Relaxed structures from a DFT study of the reaction O-H* + GeCl4 + pyridine → O-GeCl3* + pyridine·HCl (first ligand exchange) on α-cristobalite SiO2(101) with 4.9 single silanols per nm²

They can include metastable forms, forms that only their symmetry keeps from distorting, and reference structures, such as a clean host or a free molecule. Many lattices were held, and may come from another functional. Learned potentials proposed many of the starting structures, and made any amorphous part.

A slab (5 C, 4 Cl, 1 Ge, 21 H, 1 N, 64 O and 32 Si atoms), relaxed in r2SCAN+rVV10 with the first 40 atoms held:
128
Lattice="12.8567 0 0 -2.0524 12.6918 0 0 0 25" pbc="T T F"
H 7.08 2.814 6
H 3.353 5.987 6
H -0.375 9.16 6
H 8.755 12.333 6
H 1.73 0.184 6.474
H 10.859 3.357 6.474
H 7.132 6.53 6.474
H 3.405 9.703 6.474
O 5.86 1.102 7.332
O 2.133 4.275 7.332
O 11.262 7.448 7.332
O 7.535 10.621 7.332
Si 6.589 2.542 7.355
Si 2.862 5.715 7.355
Si -0.866 8.888 7.355
Si 8.264 12.061 7.355
Si 2.254 0.295 7.843
O 9.267 0.518 7.774
Si 11.383 3.467 7.843
O 5.539 3.691 7.774
Si 7.656 6.64 7.843
O 1.812 6.864 7.774
Si 3.929 9.813 7.843
O 10.941 10.037 7.774
O 0 2.816 7.898
O 9.129 5.989 7.898
O 5.402 9.162 7.898
O 1.675 12.335 7.898
Si 5.232 0.017 8.345
O 2.383 1.84 8.29
Si 1.505 3.19 8.345
O 11.512 5.013 8.29
Si 10.634 6.363 8.345
O 7.785 8.186 8.29
Si 6.907 9.536 8.345
O 4.058 11.358 8.29
O 7.806 2.577 8.414
O 4.078 5.75 8.414
O 0.351 8.923 8.414
O 9.481 12.096 8.414
Si 1.646 8.065 8.849
Si 10.782 11.239 8.849
Si 9.108 1.72 8.852
O 10.408 2.677 8.865
Si 5.378 4.895 8.858
O 6.683 5.846 8.866
O 2.954 9.016 8.867
O -0.774 12.197 8.865
O 5.253 0.638 9.838
O 1.525 3.84 9.818
O 10.637 7.006 9.825
O 6.962 10.149 9.831
O 1.399 7.491 10.338
O 10.599 10.657 10.344
O 8.934 1.141 10.352
O 5.178 4.353 10.37
O 0.053 2.181 11.226
Si 4.596 0.381 11.287
Si 0.845 3.595 11.253
O 9.186 5.366 11.27
Si 9.975 6.783 11.277
O 5.447 8.535 11.266
Si 6.273 9.931 11.268
O 1.739 11.665 11.258
O 5.28 11.178 11.524
O 3.593 1.604 11.629
O -0.174 4.797 11.592
O 8.966 7.997 11.618
Si 9.391 1.37 11.888
Si 5.645 4.554 11.911
Si 1.915 7.67 11.86
Si 11.077 10.885 11.874
O 3.383 7.026 12.005
O 7.115 3.934 12.142
O -0.322 10.248 12.138
O 10.864 0.764 12.177
O -1.648 12.457 12.226
O 9.496 2.937 12.253
O 5.75 6.112 12.339
O 2.062 9.231 12.264
O 5.743 0.357 12.43
Si 12.421 1.135 12.368
O 2.008 3.599 12.376
Si 8.661 4.314 12.393
O 11.152 6.798 12.386
Si 4.891 7.481 12.373
O 7.408 9.931 12.421
Si 1.228 10.611 12.387
Si 3.33 2.747 12.746
Si -0.401 5.917 12.745
O 8.343 0.581 12.837
O 4.601 3.741 12.849
O 0.885 6.894 12.838
Si 8.768 9.117 12.781
O 10.003 10.158 12.831
Si 5.052 12.221 12.751
O -0.177 1.793 13.842
O 8.842 4.96 13.873
O 5.033 8.129 13.856
O 1.441 11.263 13.865
H 4.884 9.08 13.951
H 0.752 1.805 14.122
O 4.848 11.392 14.117
O 2.928 2.062 14.172
H 9.75 5.093 14.177
O -0.756 5.191 14.159
H 2.334 11.205 14.232
H -0.41 4.302 14.302
H 8.137 7.66 14.348
O 8.683 8.447 14.251
H 3.458 1.318 14.476
H 7.97 12.447 14.515
H 5.663 11.277 14.748
C 8.056 11.728 15.323
N 6.943 11.053 15.633
H 10.136 12.089 15.682
Cl 5.854 1.438 15.795
C 9.261 11.522 15.978
C 6.997 10.142 16.608
H 6.073 9.611 16.818
C 9.31 10.582 16.999
Cl 3.164 10.901 16.956
C 8.157 9.879 17.32
Ge 5.743 0.189 17.5
H 10.238 10.393 17.528
H 8.152 9.129 18.103
Cl 7.61 0.182 18.491
Cl 4.247 0.937 18.798

A slab (5 C, 4 Cl, 1 Ge, 21 H, 1 N, 64 O and 32 Si atoms), relaxed in r2SCAN+rVV10 with the first 40 atoms held:
128
Lattice="12.8567 0 0 -2.0524 12.6918 0 0 0 25" pbc="T T F"
H 7.08 2.814 6
H 3.353 5.987 6
H -0.375 9.16 6
H 8.755 12.333 6
H 1.73 0.184 6.474
H 10.859 3.357 6.474
H 7.132 6.53 6.474
H 3.405 9.703 6.474
O 5.86 1.102 7.332
O 2.133 4.275 7.332
O 11.262 7.448 7.332
O 7.535 10.621 7.332
Si 6.589 2.542 7.355
Si 2.862 5.715 7.355
Si -0.866 8.888 7.355
Si 8.264 12.061 7.355
Si 2.254 0.295 7.843
O 9.267 0.518 7.774
Si 11.383 3.467 7.843
O 5.539 3.691 7.774
Si 7.656 6.64 7.843
O 1.812 6.864 7.774
Si 3.929 9.813 7.843
O 10.941 10.037 7.774
O 0 2.816 7.898
O 9.129 5.989 7.898
O 5.402 9.162 7.898
O 1.675 12.335 7.898
Si 5.232 0.017 8.345
O 2.383 1.84 8.29
Si 1.505 3.19 8.345
O 11.512 5.013 8.29
Si 10.634 6.363 8.345
O 7.785 8.186 8.29
Si 6.907 9.536 8.345
O 4.058 11.358 8.29
O 7.806 2.577 8.414
O 4.078 5.75 8.414
O 0.351 8.923 8.414
O 9.481 12.096 8.414
Si 9.112 1.723 8.847
Si 1.647 8.064 8.85
Si 10.777 11.237 8.841
O 10.41 2.68 8.864
Si 5.377 4.892 8.858
O 6.682 5.847 8.863
O 2.952 9.018 8.866
O -0.775 12.19 8.868
O 5.244 0.635 9.84
O 1.534 3.845 9.815
O 10.696 7.011 9.814
O 6.905 10.146 9.849
O 1.424 7.473 10.335
O 10.526 10.639 10.316
O 8.973 1.147 10.352
O 5.192 4.327 10.361
O 0.203 2.103 11.242
O 9.265 5.297 11.185
Si 10.032 6.72 11.247
Si 4.638 0.37 11.315
Si 0.919 3.558 11.271
O 5.509 8.492 11.339
Si 6.317 9.892 11.334
O 1.821 11.636 11.3
O -0.15 4.709 11.644
O 8.991 7.907 11.577
O 3.619 1.562 11.708
Si -1.735 10.787 11.808
O 5.328 11.098 11.758
Si 9.498 1.366 11.867
Si 5.71 4.512 11.889
Si 1.961 7.624 11.853
O -0.27 10.124 11.874
O 3.43 6.979 11.992
O 10.969 0.743 12.134
O 7.191 3.891 12.064
O -1.581 12.342 12.221
O 9.594 2.924 12.267
Si 8.725 4.285 12.339
O 5.829 6.067 12.306
O 2.106 9.177 12.285
Si 1.227 10.536 12.335
O 5.837 0.398 12.402
Si 12.54 1.052 12.361
O 2.1 3.612 12.365
O 11.189 6.738 12.375
Si 4.935 7.41 12.41
O 7.527 9.896 12.419
Si 8.847 9.013 12.748
O 8.484 0.562 12.832
Si 3.398 2.744 12.799
Si -0.361 5.87 12.758
O 0.933 6.836 12.826
O 10.113 10.022 12.815
Si 5.124 12.3 12.824
O 4.692 3.707 12.853
O 8.895 5.016 13.788
O 1.235 11.177 13.817
O -0.068 1.658 13.855
O 5.078 7.967 13.92
H 0.865 1.733 14.124
O 2.947 2.158 14.243
H 9.788 5.008 14.162
O -0.73 5.21 14.201
H 8.497 7.352 14.189
O 8.724 8.291 14.195
H 4.477 8.631 14.292
O 4.987 11.67 14.322
H 8.332 12.435 14.308
H -0.249 4.421 14.469
H 1.683 10.695 14.531
H 3.535 1.606 14.782
H 6.585 11.061 14.932
C 8.52 11.705 15.086
Cl 6.529 1.663 15.334
N 7.491 10.908 15.409
H 10.556 12.195 15.46
C 9.727 11.555 15.735
Ge 4.053 12.211 15.8
Cl 3.374 9.962 15.871
C 7.57 9.953 16.345
Cl 4.053 0.05 16.434
H 6.673 9.371 16.509
C 9.841 10.582 16.722
C 8.752 9.775 17.032
H 10.782 10.452 17.245
Cl 5.309 12.042 17.551
H 8.816 9.006 17.79

A slab (5 C, 4 Cl, 1 Ge, 21 H, 1 N, 64 O and 32 Si atoms), relaxed in r2SCAN+rVV10 with the first 40 atoms held:
128
Lattice="12.8567 0 0 -2.0524 12.6918 0 0 0 25" pbc="T T F"
H 7.08 2.814 6
H 3.353 5.987 6
H -0.375 9.16 6
H 8.755 12.333 6
H 1.73 0.184 6.474
H 10.859 3.357 6.474
H 7.132 6.53 6.474
H 3.405 9.703 6.474
O 5.86 1.102 7.332
O 2.133 4.275 7.332
O 11.262 7.448 7.332
O 7.535 10.621 7.332
Si 6.589 2.542 7.355
Si 2.862 5.715 7.355
Si -0.866 8.888 7.355
Si 8.264 12.061 7.355
Si 2.254 0.295 7.843
O 9.267 0.518 7.774
Si 11.383 3.467 7.843
O 5.539 3.691 7.774
Si 7.656 6.64 7.843
O 1.812 6.864 7.774
Si 3.929 9.813 7.843
O 10.941 10.037 7.774
O 0 2.816 7.898
O 9.129 5.989 7.898
O 5.402 9.162 7.898
O 1.675 12.335 7.898
Si 5.232 0.017 8.345
O 2.383 1.84 8.29
Si 1.505 3.19 8.345
O 11.512 5.013 8.29
Si 10.634 6.363 8.345
O 7.785 8.186 8.29
Si 6.907 9.536 8.345
O 4.058 11.358 8.29
O 7.806 2.577 8.414
O 4.078 5.75 8.414
O 0.351 8.923 8.414
O 9.481 12.096 8.414
Si 9.109 1.721 8.843
Si 10.778 11.238 8.842
O 10.407 2.68 8.868
Si 5.376 4.892 8.852
O 6.683 5.845 8.866
Si 1.652 8.065 8.852
O 2.954 9.023 8.866
O -0.774 12.191 8.867
O 5.263 0.641 9.836
O 1.53 3.856 9.814
O 10.638 6.989 9.833
O 6.924 10.176 9.826
O 8.946 1.117 10.332
O 5.179 4.309 10.345
O 1.474 7.479 10.347
O 10.554 10.637 10.321
O 0.208 2.136 11.249
Si 4.676 0.391 11.319
Si 0.932 3.587 11.286
Si 10.066 6.745 11.32
O 5.603 8.48 11.324
Si 6.341 9.916 11.306
O 1.869 11.655 11.33
O 9.312 5.315 11.362
O 3.653 1.579 11.697
O -0.114 4.749 11.682
O 9.026 7.923 11.701
O 5.301 11.089 11.694
Si 9.518 1.304 11.83
Si -1.682 10.814 11.803
Si 5.738 4.477 11.856
Si 2.038 7.644 11.858
O -0.22 10.146 11.881
O 10.992 0.678 12.028
O 7.204 3.805 11.988
O 3.515 7.014 12.008
O 9.612 2.858 12.244
O -1.525 12.374 12.19
Si 12.536 1.05 12.327
O 5.904 6.031 12.263
O 2.168 9.201 12.279
O 5.887 0.443 12.4
O 2.132 3.618 12.363
Si 8.722 4.202 12.368
O 11.282 6.801 12.376
Si 5.04 7.391 12.392
O 7.563 9.989 12.365
Si 1.275 10.548 12.356
O 8.527 0.499 12.821
Si 3.424 2.752 12.795
Si -0.281 5.921 12.8
O 1.034 6.854 12.843
Si 8.862 9.113 12.784
O 10.172 10.061 12.829
Si 5.142 12.271 12.789
O 4.727 3.71 12.857
O -0.191 1.643 13.835
O 8.868 4.803 13.879
O 5.277 7.923 13.905
O 1.275 11.162 13.852
H 0.702 1.873 14.132
O 3.012 2.145 14.242
O 4.984 11.582 14.243
O -0.508 5.316 14.286
H 4.704 8.588 14.318
O 8.665 8.593 14.308
H 11.44 5.063 14.48
H 7.812 8.188 14.507
H 1.783 10.697 14.537
H 7.922 11.36 14.503
H 8.292 4.425 14.55
H 3.605 1.532 14.698
H 9.237 0.755 15.236
C 8.572 11.928 15.159
H 10.137 10.498 15.328
N 10.182 0.446 15.529
Cl 7.244 1.517 15.593
C 9.79 11.478 15.627
Ge 4.357 11.987 15.846
Cl 3.409 9.89 15.904
C 10.869 1.257 16.345
Cl 4.5 0.189 16.422
C 10.533 12.3 16.467
H 10.398 2.203 16.579
C 12.095 0.858 16.831
H -1.358 11.967 16.833
Cl 5.747 11.565 17.436
H -0.199 1.521 17.476

A slab (5 C, 4 Cl, 1 Ge, 21 H, 1 N, 64 O and 32 Si atoms), relaxed in r2SCAN+rVV10 with the first 40 atoms held:
128
Lattice="12.8567 0 0 -2.0524 12.6918 0 0 0 25" pbc="T T F"
H 7.08 2.814 6
H 3.353 5.987 6
H -0.375 9.16 6
H 8.755 12.333 6
H 1.73 0.184 6.474
H 10.859 3.357 6.474
H 7.132 6.53 6.474
H 3.405 9.703 6.474
O 5.86 1.102 7.332
O 2.133 4.275 7.332
O 11.262 7.448 7.332
O 7.535 10.621 7.332
Si 6.589 2.542 7.355
Si 2.862 5.715 7.355
Si -0.866 8.888 7.355
Si 8.264 12.061 7.355
Si 2.254 0.295 7.843
O 9.267 0.518 7.774
Si 11.383 3.467 7.843
O 5.539 3.691 7.774
Si 7.656 6.64 7.843
O 1.812 6.864 7.774
Si 3.929 9.813 7.843
O 10.941 10.037 7.774
O 0 2.816 7.898
O 9.129 5.989 7.898
O 5.402 9.162 7.898
O 1.675 12.335 7.898
Si 5.232 0.017 8.345
O 2.383 1.84 8.29
Si 1.505 3.19 8.345
O 11.512 5.013 8.29
Si 10.634 6.363 8.345
O 7.785 8.186 8.29
Si 6.907 9.536 8.345
O 4.058 11.358 8.29
O 7.806 2.577 8.414
O 4.078 5.75 8.414
O 0.351 8.923 8.414
O 9.481 12.096 8.414
Si 9.109 1.72 8.845
Si 1.65 8.065 8.85
Si 10.779 11.238 8.84
O 10.408 2.679 8.867
Si 5.377 4.891 8.853
O 6.68 5.847 8.867
O 2.954 9.022 8.868
O -0.772 12.191 8.867
O 5.278 0.636 9.839
O 1.531 3.863 9.81
O 10.633 6.989 9.833
O 6.917 10.175 9.832
O 8.954 1.097 10.326
O 5.176 4.303 10.343
O 1.451 7.495 10.349
O 10.567 10.633 10.32
O 0.199 2.152 11.24
Si 4.68 0.388 11.314
Si 0.927 3.599 11.279
Si 10.066 6.752 11.325
O 5.611 8.46 11.314
Si 6.344 9.9 11.313
O 1.868 11.65 11.315
O 9.306 5.331 11.388
O 3.65 1.569 11.682
O -0.109 4.766 11.676
O 9.039 7.946 11.701
O 5.279 11.048 11.73
Si 9.523 1.298 11.827
Si -1.685 10.831 11.803
Si 5.756 4.456 11.851
Si 2.026 7.638 11.854
O -0.228 10.145 11.917
O 10.999 0.67 12.033
O 7.224 3.801 11.955
O 3.505 7.007 11.962
O 9.624 2.853 12.212
O -1.505 12.393 12.164
Si 12.54 1.061 12.32
O 5.898 6.014 12.262
O 2.156 9.193 12.305
Si 1.278 10.551 12.34
O 5.875 0.418 12.414
O 2.135 3.626 12.351
Si 8.735 4.196 12.393
O 11.296 6.827 12.368
Si 5.03 7.365 12.361
O 7.554 9.975 12.385
O 8.533 0.467 12.8
Si 3.423 2.752 12.771
O 4.733 3.69 12.844
Si -0.288 5.927 12.803
Si 8.873 9.124 12.795
O 10.158 10.108 12.835
Si 5.144 12.267 12.787
O 1.039 6.853 12.858
O -0.162 1.648 13.826
O 1.358 11.229 13.821
O 8.881 4.76 13.904
O 5.212 7.899 13.886
H 0.734 1.88 14.11
O 2.999 2.119 14.21
H 4.635 8.596 14.216
O -0.527 5.314 14.281
O 8.736 8.591 14.319
O 4.999 11.601 14.27
H 11.413 5.079 14.471
H 8.017 7.98 14.513
H 7.88 11.719 14.515
H 3.557 1.416 14.563
H 8.544 4.107 14.564
H 1.46 10.631 14.569
C 8.57 12.201 15.199
H 9.353 1.211 15.346
H 9.978 10.607 15.333
Cl 7.815 2.281 15.416
N 10.294 0.74 15.608
C 9.732 11.61 15.657
Ge 4.304 11.662 15.844
Cl 3.293 9.768 16.042
Cl 4.91 0.45 16.277
C 11.059 1.447 16.444
C 10.551 12.326 16.522
H 10.674 2.426 16.705
C 12.241 0.917 16.919
H -1.385 11.883 16.888
Cl 5.827 11.659 17.306
H 0.004 1.502 17.586

A slab (5 C, 4 Cl, 1 Ge, 21 H, 1 N, 64 O and 32 Si atoms), relaxed in r2SCAN+rVV10 with the first 40 atoms held:
128
Lattice="12.8567 0 0 -2.0524 12.6918 0 0 0 25" pbc="T T F"
H 7.08 2.814 6
H 3.353 5.987 6
H -0.375 9.16 6
H 8.755 12.333 6
H 1.73 0.184 6.474
H 10.859 3.357 6.474
H 7.132 6.53 6.474
H 3.405 9.703 6.474
O 5.86 1.102 7.332
O 2.133 4.275 7.332
O 11.262 7.448 7.332
O 7.535 10.621 7.332
Si 6.589 2.542 7.355
Si 2.862 5.715 7.355
Si -0.866 8.888 7.355
Si 8.264 12.061 7.355
Si 2.254 0.295 7.843
O 9.267 0.518 7.774
Si 11.383 3.467 7.843
O 5.539 3.691 7.774
Si 7.656 6.64 7.843
O 1.812 6.864 7.774
Si 3.929 9.813 7.843
O 10.941 10.037 7.774
O 0 2.816 7.898
O 9.129 5.989 7.898
O 5.402 9.162 7.898
O 1.675 12.335 7.898
Si 5.232 0.017 8.345
O 2.383 1.84 8.29
Si 1.505 3.19 8.345
O 11.512 5.013 8.29
Si 10.634 6.363 8.345
O 7.785 8.186 8.29
Si 6.907 9.536 8.345
O 4.058 11.358 8.29
O 7.806 2.577 8.414
O 4.078 5.75 8.414
O 0.351 8.923 8.414
O 9.481 12.096 8.414
Si 1.647 8.065 8.849
Si 10.782 11.24 8.848
Si 9.107 1.72 8.854
O 10.409 2.675 8.865
Si 5.378 4.894 8.858
O 6.682 5.846 8.866
O 2.954 9.016 8.868
O -0.773 12.196 8.866
O 5.264 0.643 9.833
O 1.529 3.834 9.823
O 10.646 7.006 9.824
O 6.949 10.152 9.833
O 1.399 7.488 10.336
O 10.592 10.663 10.343
O 8.93 1.143 10.354
O 5.175 4.352 10.368
O 0.056 2.171 11.227
O 1.75 11.658 11.233
Si 4.6 0.378 11.276
Si 0.851 3.584 11.259
O 9.194 5.351 11.253
Si 9.978 6.77 11.271
O 5.451 8.522 11.264
Si 6.27 9.923 11.275
O 3.584 1.591 11.611
O -0.168 4.787 11.598
O 8.965 7.98 11.608
O 5.271 11.158 11.562
Si 9.387 1.365 11.892
Si 5.64 4.546 11.911
Si 1.914 7.666 11.859
Si 11.074 10.884 11.871
O 3.382 7.023 12.009
O 7.115 3.933 12.132
O -0.319 10.253 12.116
O 10.861 0.759 12.173
O -1.654 12.452 12.242
O 9.492 2.931 12.265
O 5.743 6.101 12.347
O 2.059 9.229 12.256
O 5.737 0.358 12.426
Si 12.416 1.132 12.372
O 2.01 3.581 12.387
Si 8.659 4.312 12.385
O 11.15 6.784 12.387
Si 4.892 7.474 12.375
O 7.413 9.916 12.421
Si 1.23 10.611 12.362
Si 3.334 2.722 12.745
Si -0.399 5.908 12.748
O 8.341 0.573 12.839
O 4.596 3.727 12.842
O 0.884 6.89 12.836
Si 8.77 9.098 12.773
O 10.006 10.14 12.823
Si 5.041 12.223 12.771
O -0.191 1.801 13.842
O 1.447 11.28 13.838
O 8.841 4.984 13.855
O 5.036 8.128 13.855
H 4.895 9.082 13.946
H 0.734 1.805 14.134
O 2.962 2.002 14.162
H 9.749 5.086 14.174
O -0.747 5.184 14.165
O 8.699 8.417 14.238
H 2.347 11.224 14.192
O 4.811 11.436 14.158
H 3.356 1.138 14.333
H -0.418 4.287 14.298
H 8.225 7.582 14.32
H 8.015 12.39 14.554
H 5.635 11.296 14.775
Cl -0.955 8.806 15.16
C 8.061 11.653 15.351
N 6.919 11.012 15.627
Cl 2.471 8.658 15.785
H 10.146 11.937 15.763
C 9.243 11.398 16.03
Ge 0.571 9.177 16.563
C 6.922 10.085 16.588
H 5.977 9.578 16.767
C 9.238 10.442 17.036
Cl 0.531 11.225 17.127
C 8.057 9.769 17.319
H 10.146 10.217 17.587
H 8.012 9.007 18.088
Cl 0.209 8.021 18.306

A slab (5 C, 4 Cl, 1 Ge, 21 H, 1 N, 64 O and 32 Si atoms), relaxed in r2SCAN+rVV10 with the first 40 atoms held:
128
Lattice="12.8567 0 0 -2.0524 12.6918 0 0 0 25" pbc="T T F"
H 7.08 2.814 6
H 3.353 5.987 6
H -0.375 9.16 6
H 8.755 12.333 6
H 1.73 0.184 6.474
H 10.859 3.357 6.474
H 7.132 6.53 6.474
H 3.405 9.703 6.474
O 5.86 1.102 7.332
O 2.133 4.275 7.332
O 11.262 7.448 7.332
O 7.535 10.621 7.332
Si 6.589 2.542 7.355
Si 2.862 5.715 7.355
Si -0.866 8.888 7.355
Si 8.264 12.061 7.355
Si 2.254 0.295 7.843
O 9.267 0.518 7.774
Si 11.383 3.467 7.843
O 5.539 3.691 7.774
Si 7.656 6.64 7.843
O 1.812 6.864 7.774
Si 3.929 9.813 7.843
O 10.941 10.037 7.774
O 0 2.816 7.898
O 9.129 5.989 7.898
O 5.402 9.162 7.898
O 1.675 12.335 7.898
Si 5.232 0.017 8.345
O 2.383 1.84 8.29
Si 1.505 3.19 8.345
O 11.512 5.013 8.29
Si 10.634 6.363 8.345
O 7.785 8.186 8.29
Si 6.907 9.536 8.345
O 4.058 11.358 8.29
O 7.806 2.577 8.414
O 4.078 5.75 8.414
O 0.351 8.923 8.414
O 9.481 12.096 8.414
Si 10.782 11.239 8.85
Si 9.107 1.718 8.853
O 10.407 2.677 8.865
Si 5.377 4.894 8.855
O 6.682 5.846 8.867
Si 1.648 8.066 8.85
O 2.955 9.017 8.867
O -0.774 12.197 8.865
O 5.266 0.651 9.828
O 1.529 3.836 9.822
O 10.636 7.002 9.827
O 6.941 10.16 9.829
O 8.939 1.127 10.348
O 1.415 7.499 10.344
O 10.607 10.656 10.346
O 5.161 4.343 10.359
O 0.048 2.185 11.226
O 1.758 11.661 11.228
Si 4.599 0.386 11.268
Si 0.851 3.594 11.26
O 9.189 5.374 11.293
Si 9.979 6.788 11.284
O 5.46 8.525 11.269
Si 6.265 9.934 11.272
O 3.574 1.594 11.597
O -0.158 4.803 11.603
O 8.976 8.008 11.619
O 5.254 11.159 11.565
Si 9.393 1.36 11.886
Si 5.641 4.533 11.895
Si 1.926 7.681 11.869
Si 11.087 10.885 11.876
O 3.393 7.039 12.033
O 7.112 3.909 12.095
O -0.305 10.265 12.145
O 10.867 0.76 12.184
O 9.494 2.931 12.23
O -1.646 12.458 12.226
O 5.756 6.089 12.323
O 2.073 9.243 12.273
O 5.739 0.384 12.415
Si 12.423 1.136 12.367
O 2.01 3.582 12.389
Si 8.648 4.3 12.385
O 11.161 6.804 12.388
Si 4.914 7.465 12.375
O 7.416 9.947 12.41
Si 1.247 10.628 12.375
Si 3.334 2.72 12.738
O 8.35 0.563 12.831
O 4.599 3.721 12.836
Si -0.391 5.925 12.753
O 0.89 6.909 12.842
Si 8.768 9.126 12.782
O 10.021 10.148 12.837
Si 5.032 12.235 12.767
O -0.163 1.793 13.839
O 1.484 11.319 13.836
O 8.784 4.91 13.885
O 5.115 8.094 13.862
H 4.905 9.029 13.987
H 0.767 1.804 14.119
O 2.978 1.99 14.154
H 9.676 5.125 14.193
O -0.739 5.209 14.172
H 2.391 11.279 14.174
O 4.778 11.46 14.157
H 3.354 1.113 14.3
H -0.414 4.313 14.317
O 8.651 8.464 14.253
H 7.897 7.887 14.413
H 7.983 12.202 14.376
H 5.585 11.314 14.792
Cl 6.694 2.419 15.154
C 8.024 11.575 15.261
Cl 10.178 2.349 15.554
H 10.132 11.807 15.562
N 6.866 11.038 15.657
C 9.22 11.348 15.926
Ge 8.306 2.635 16.5
C 6.864 10.24 16.73
H 5.902 9.822 17.015
C 9.215 10.519 17.038
Cl 8.248 4.557 17.387
C 8.014 9.952 17.447
H 10.134 10.308 17.573
Cl 8.12 1.165 18.023
H 7.966 9.292 18.306

A slab (5 C, 4 Cl, 1 Ge, 21 H, 1 N, 64 O and 32 Si atoms), relaxed in r2SCAN+rVV10 with the first 40 atoms held:
128
Lattice="12.8567 0 0 -2.0524 12.6918 0 0 0 25" pbc="T T F"
H 7.08 2.814 6
H 3.353 5.987 6
H -0.375 9.16 6
H 8.755 12.333 6
H 1.73 0.184 6.474
H 10.859 3.357 6.474
H 7.132 6.53 6.474
H 3.405 9.703 6.474
O 5.86 1.102 7.332
O 2.133 4.275 7.332
O 11.262 7.448 7.332
O 7.535 10.621 7.332
Si 6.589 2.542 7.355
Si 2.862 5.715 7.355
Si -0.866 8.888 7.355
Si 8.264 12.061 7.355
Si 2.254 0.295 7.843
O 9.267 0.518 7.774
Si 11.383 3.467 7.843
O 5.539 3.691 7.774
Si 7.656 6.64 7.843
O 1.812 6.864 7.774
Si 3.929 9.813 7.843
O 10.941 10.037 7.774
O 0 2.816 7.898
O 9.129 5.989 7.898
O 5.402 9.162 7.898
O 1.675 12.335 7.898
Si 5.232 0.017 8.345
O 2.383 1.84 8.29
Si 1.505 3.19 8.345
O 11.512 5.013 8.29
Si 10.634 6.363 8.345
O 7.785 8.186 8.29
Si 6.907 9.536 8.345
O 4.058 11.358 8.29
O 7.806 2.577 8.414
O 4.078 5.75 8.414
O 0.351 8.923 8.414
O 9.481 12.096 8.414
Si 9.107 1.718 8.855
O 10.407 2.677 8.865
Si 5.38 4.894 8.852
O 6.681 5.851 8.864
Si 1.651 8.065 8.851
O 2.953 9.022 8.866
Si 10.78 11.238 8.851
O -0.773 12.192 8.866
O 5.223 0.654 9.831
O 1.521 3.839 9.818
O 10.648 7.002 9.827
O 6.936 10.189 9.817
O 1.46 7.47 10.341
O 10.571 10.656 10.343
O 8.932 1.139 10.356
O 5.207 4.329 10.356
O 0.055 2.181 11.239
O 5.438 8.548 11.21
Si 6.239 9.956 11.247
Si 4.564 0.461 11.293
Si 0.84 3.599 11.255
O 9.184 5.358 11.263
Si 9.973 6.775 11.269
O 1.72 11.737 11.313
O 3.578 1.693 11.626
O -0.189 4.81 11.567
O 8.958 7.986 11.598
O 5.228 11.173 11.563
Si 9.394 1.355 11.896
Si 5.658 4.573 11.892
Si 1.927 7.701 11.875
Si 11.051 10.874 11.875
O 3.402 7.101 12.139
O -0.343 10.24 12.105
O 10.868 0.765 12.178
O 7.12 3.951 12.194
O 5.796 6.145 12.244
O 2.041 9.273 12.216
O -1.67 12.44 12.235
O 9.489 2.925 12.264
O 5.753 0.471 12.395
Si 12.425 1.133 12.385
O 1.987 3.64 12.387
Si 8.677 4.312 12.399
O 11.133 6.798 12.401
Si 4.942 7.51 12.36
O 7.388 9.965 12.387
Si 1.194 10.639 12.388
Si -0.4 5.921 12.728
Si 8.716 9.113 12.74
Si 5.006 12.272 12.737
O 8.339 0.568 12.839
Si 3.321 2.807 12.792
O 4.591 3.824 12.842
O 0.876 6.91 12.821
O 9.983 10.113 12.827
O -0.158 1.798 13.848
O 5.173 8.219 13.814
O 8.934 4.963 13.873
O 1.353 11.214 13.898
O -0.757 5.189 14.141
H 6.082 8.182 14.148
O 4.68 11.512 14.14
H 0.761 1.761 14.159
O 3.003 2.154 14.222
H 9.861 4.967 14.16
O 8.36 8.401 14.163
H 4.922 10.578 14.201
H 2.25 11.422 14.195
H -0.325 4.346 14.326
H 6.252 2.733 14.438
H 8.792 7.565 14.371
H 3.789 1.86 14.803
Cl -0.789 8.765 15.138
C 6.298 2.035 15.268
H 8.417 2.206 15.543
N 5.137 1.483 15.641
C 7.502 1.737 15.889
Cl -0.598 12.006 16.399
C 5.143 0.613 16.653
Cl 2.117 9.819 16.734
Ge 0.002 9.993 16.659
H 4.18 0.191 16.924
C 7.503 0.826 16.937
C 6.301 0.253 17.328
H 8.43 0.564 17.438
H 4.199 12.224 18.137
Cl -0.754 9.329 18.53
